Computed values

## gaseous Si(NMe2)(OMe)3, name: (dimethylamino)trimethoxysilane
ωB97M-V//ωB97X-D3(BJ) results
E(cation//cation) − E(cation//neutral): -0.69 eV